crystal, symmetry, method, remark, polycrystalline longitudinal sound velocity [km/s], shear sound speed (polycrystalline) [km/s], elastic Debye temperature θD [K]
Ba3GeO5, P-43m, rigid-ion Morse (force field), -, 4.167, 2.202, 270.4
Sr₃PBr₃, Pm-3m, PET-OMAD-S+D3(BJ) (machine-learned potential), -, 4.131, 2.364, 247.5
TlMn₂AgTe₄, I-42m, GGA-PBEsol, -, 3.005, 1.342, 143.2
ordered Ta₂Mo₀.₅W₀.₅, Cmmm, GGA-PBEsol, -, 4.484, 2.112, 276.2
Cd₃ZnRu₂Ti₆, I4mm, r²SCAN, -, 5.237, 2.681, 350.5
Cd6Ga2N, Fm-3m, PET-OMAD-S (machine-learned potential), -, 3.408, 1.539, 193.1
Hf₂ScLuGe₈, Cm, GGA-PBEsol, -, 4.728, 2.856, 359.4
B2 ScIr, Pm-3m, GGA-PBEsol, -, 4.615, 2.142, 283.5
Zn₄La₂SrBaSi₄, C2/m, GGA-PBEsol, -, 4.914, 2.958, 341.9
Sc₄P₃S, Pm-3m, GGA-PBEsol, -, 7.556, 4.492, 567.4
Pt2Te2SeS, Pm, GGA-PBEsol, doubtful: it relaxed to a cell whose proportions differ from the given one's by over 8%, 3.546, 2.026, 242.4
Y2Pt2Ag, Immm, GGA-PBEsol, -, 3.837, 1.673, 205.0
Ag3PSe4, P-43m, PET-OMAD-S (machine-learned potential), -, 3.592, 1.539, 178.7
InIrTiMg, F-43m, PET-OMAD-S (machine-learned potential), -, 4.443, 1.897, 251.3
Ba₂Ge, Fm-3m, PET-OMAD-S (machine-learned potential), -, 2.936, 1.709, 163.3
NiSbTe, Pmn2₁, GGA-PBEsol, -, 4.314, 2.254, 270.7